formula  case  theory  remark  energy asymmetry between the polar states, E(Pup) − E(P_down) [J/m²]
MFM capacitor at 0 V (ferroelectric: Pca21 Hf0.5Zr0.5O2 (111), both electrodes: Pt (111))  6 cation planes thick, ordered alloy, fcc Pt strained to fit the film, abrupt single-domain model, polarization counted from cubic fluorite, with Si in place of all the outermost cations at its top interface  PBEsol on r2SCAN+rVV10 geometries  not checked against measurements; an electrode reconstructed; an energy is sensitive to the k-mesh  0.65